Q: What does r2SCAN give for NaLi$_6$V$_8$B$_{18}$F$_2$ (space group P3m1, no. 156)?
A: The net moment is 0.00 μB per atom.

Q: What does r2SCANh give for Sr$_{15}$SnW$_8$O$_{40}$ (space group P1, no. 1)?
A: The volume is 13.9 Å³ per atom.